Calculated properties

crystal, space group, case, functional, remark, result
monoclinic HfO2, "P21/c, monoclinic", S_O–V_O complex, hybrid DFT (HSE06), S_O–v_O(+8) is lower with its parts further apart; S_O–v_O(+8) has rearranged away from the named sites; S_O–v_O(+8) may not be converged; the host may rearrange around S_O–v_O(+8); S_O(+8) may not be converged; a level of S_O–v_O may be missing, binding energy of the complex for Fermi level at the host's own trapped hole's level (energy released on pairing) -2.49 eV
Mg2SeS, P3m1, F on S's site, r2SCAN with HSE06 band edges, -, ZPL position for hole capture by a center of charge 0 3.02 eV; relaxation energy for hole capture in charge state 0 1.08 eV; vertical emission energy for radiative hole capture by the 0 state 1.94 eV; photoluminescence linewidth at 300 K for recombination of a valence-band hole with the defect in charge state 0 0.59 eV
ordered W0.875Mo0.125Se2, "P-6m2, hexagonal", "Fe_W defect, site 3k at 0.83 0.17 0.5, in the growth that favours it most", r2SCAN+rVV10 with HSE06 band edges, -, E_form at the VBM (q = +2) 1.75 eV; E_form at the VBM (q = +1) 1.46 eV; E_form at the VBM (q = 0) 1.67 eV; E_form at the VBM (q = -1) 2.55 eV; E_form at the VBM (q = -2) 3.76 eV; E_form at the VBM (q = -3) 5.27 eV
(001)-oriented Ca2MnPt3Ge4 surface, "P-4m2, tetragonal", "outermost layer Ca, subsurface Ge", DFT (r2SCAN), -, work function φ 2.52 eV